Simulation summary

## Cu (Fm3̄m, #225), freestanding 1.24-nm-thick (111)-oriented thin film, 6-layer slab
r²SCAN results
remark: this method missed its lab check on elements' work functions
work function: 4.83 eV

## reaction Ir(CH₃)F₅* + H* → IrF₅* + CH₄* on the Al/Ir-terminated IrAl(110) surface
r²SCAN+rVV10//rev-vdW-DF2 results
remark: the same calculation in rev-vdW-DF2 missed its lab check; only an estimate, as no saddle converged
activation energy Ea (reference: reactants adsorbed separately): 1.18 eV

## 4H-SiC, Pt-on-C substitution (Pt_C), 4H phase, neutral defect at the cubic (k) C site, averaged over crystal directions
HSE06 (partly with r²SCAN force constants) + T-matrix and Boltzmann transport results
remark: the same calculation in r2SCAN missed its lab check; from a small supercell, whose images affect the defect strongly
lattice contribution to the thermal conductivity at 300 K with 1 × 10¹⁷ defects per cm³: 465 W m-1 K-1
phonon thermal conductivity at 300 K and a defect density of 1 × 10¹⁸ cm⁻³: 426 W m-1 K-1
lattice thermal conductivity at 300 K for a defect concentration of 1 × 10¹⁹ cm⁻³: 297 W m-1 K-1
300 K lattice thermal conductivity at a defect density of 1E20 cm-3: 116 W m-1 K-1

## the gas-phase ion-pair formation e⁻ + MoCp2(NH2)2 → MoCp2(NH2)⁺ + NH2⁻ + e⁻
B2GP-PLYP-D3(BJ)//ωB97X-D3(BJ) results
remark: not checked against measurements
thermochemical threshold at 0 K: 6.50 eV

## gas-phase dissociation GaMe2(OAc)⁻ (rearranged) → GaMe(OAc) + CH3⁻
ωB97M-V//ωB97X-D3(BJ) results
remark: not checked against measurements; the ion is at best metastable
dissociation energy D_0: 3.09 eV

## TaTiN₂ (I4₁/amd, #141), vacancy-mediated migration of Ni, ordered compound, not a random alloy, X_N–V_N pair (X = migrating atom)
RPBE on r²SCAN geometries results
remark: not checked against measurements; activation energies built on it missed their lab check
Em in the (001) plane: 2.50 eV
upper bound on the migration barrier for three-dimensional diffusion: 2.50 eV
energy of the highest solute–vacancy exchange transition state above the lowest-energy solute–vacancy pair: 2.18 eV

## Ir (Fm3̄m, #225), off-center substitutional O on the Ir site, 108 atoms in the defect-free supercell
r²SCAN results
intermediate principal component of the force-dipole tensor: 1.8 eV
largest eigenvalue of the elastic dipole tensor: 1.8 eV

## reaction Rh(cod)(Cp)* → Rh(cod)* + (Cp)* on Rh(111) precovered with 10.2 H per nm², 1.57 nm² cell, cod: 1,5-cyclooctadiene
harmonic transition-state theory on optB88-vdW//rev-vdW-DF2 results
remark: the same calculation in rev-vdW-DF2 missed its lab check on clean surfaces' barriers; any barrier to entering the layer is left out; the saddle is mainly another motion than the bond's breaking; may be too fast, as any rise to the separated fragments isn't counted
log10 of the reactive sticking probability at 300 °C, assuming no blocking by the layer: -0.1